DFT results

quartz (SiO2) (#154), (B_Si + B_Si) complex, charge -1, spin 1/2, about C1 symmetry, nucleus: O with 1 B at 1.43 Å and 1 Si at 1.59 Å, 2.4 Å from the atom with the most spin by HSE06 -> isotropic ¹⁷O HFCC -4.31 MHz, anisotropic ¹⁷O hyperfine coupling constant b (A∥ = a + 2b) -5.87 MHz, ¹⁷O NQCC -6.43 MHz, ηQ 0.21, spin-up minus spin-down electron count in the atom's Voronoi cell 0.030 electrons, atomic s spin population ρs (PAW sphere) 0.001 electrons
monoclinic HfO2, Mo_i, charge +3, spin 1/2, about C1 symmetry, nucleus: O with 1 Mo at 2.04 Å and 3 Hf at 2.17 to 2.18 Å, 2.04 Å from the atom with the most spin by PBEsol on HSE06 geometries -> isotropic ¹⁷O HFCC 0.12 MHz, anisotropic ¹⁷O hyperfine coupling constant b (A∥ = a + 2b) -8.05 MHz, ¹⁷O NQCC 3.00 MHz, spin-up minus spin-down electron count in the atom's Voronoi cell 0.060 electrons
α-Al2O3 (R-3c), Cu on Al's site, charge -1, spin 1/2, about C1 symmetry, nucleus: O with 3 Al at 1.80 to 1.92 Å and 1 Cu at 2.16 Å, 2.16 Å from the atom with the most spin by r²SCAN on HSE06 geometries (remark: in a test radical the isotropic part was over 25% off the all-electron value) -> isotropic ¹⁷O HFCC -8.07 MHz, anisotropic ¹⁷O hyperfine coupling constant b (A∥ = a + 2b) -4.53 MHz
HfZrO4 (#7), (O_i + O_i) complex, polar orthorhombic phase, Hf and Zr in alternate (001) planes, charge -1, spin 1/2, about C1 symmetry, nucleus: O with 1 Zr at 2.06 Å and 2 Hf at 2.07 to 2.18 Å, 2.55 Å from the atom with the most spin by HSE06 (remark: this charge is never the stable one) -> isotropic ¹⁷O HFCC -5.16 MHz, anisotropic ¹⁷O hyperfine coupling constant b (A∥ = a + 2b) -4.55 MHz, ¹⁷O NQCC 1.80 MHz, ηQ 0.59, spin-up minus spin-down electron count in the atom's Voronoi cell 0.024 electrons, atomic s spin population ρs (PAW sphere) 0.001 electrons
bixbyite In2O3 (#206), V_In, charge 0, spin 1/2, on the In site with 6 O at a mean 2.19 Å, about C2 symmetry, nucleus: O with 1 O at 1.31 Å and 1 In at 2.47 Å, with the most spin, mean of 2 alike by r²SCAN on HSE06 geometries (remark: in a test radical the isotropic part was over 25% off the all-electron value) -> isotropic ¹⁷O HFCC -70.5 MHz, anisotropic ¹⁷O hyperfine coupling constant b (A∥ = a + 2b) -81.6 MHz
InGaZnO4 (#10), Zn_Ga, Ga and Zn ordered in rows, charge 0, spin 1/2, about Cs symmetry, nucleus: O with 3 Zn at 1.98 to 1.99 Å and 1 Ga at 2.00 Å, 2.62 Å from the atom with the most spin by r²SCAN on HSE06 geometries (remark: in a test radical the isotropic part was over 25% off the all-electron value) -> isotropic ¹⁷O HFCC -12.3 MHz, anisotropic ¹⁷O hyperfine coupling constant b (A∥ = a + 2b) -16.5 MHz
ZnO, Co_Zn, charge +1, spin 2, about Cs symmetry, nucleus: O with 4 Zn at 1.96 to 2.00 Å, 3.2 Å from the atom with the most spin by DD-PBE0 on HSE06 geometries -> isotropic ¹⁷O HFCC 0.68 MHz, anisotropic ¹⁷O hyperfine coupling constant b (A∥ = a + 2b) -0.22 MHz, ¹⁷O NQCC 0.23 MHz, spin-up minus spin-down electron count in the atom's Voronoi cell -0.001 electrons
MgO, B_Mg, charge 0, spin 1/2, about C3v symmetry, nucleus: O with 1 B at 1.53 Å and 5 Mg at 2.09 to 2.38 Å, 1.53 Å from the atom with the most spin, mean of 3 alike by PBEsol on HSE06 geometries -> isotropic ¹⁷O HFCC -71.4 MHz, anisotropic ¹⁷O hyperfine coupling constant b (A∥ = a + 2b) -4.67 MHz, ¹⁷O NQCC -4.25 MHz, spin-up minus spin-down electron count in the atom's Voronoi cell 0.039 electrons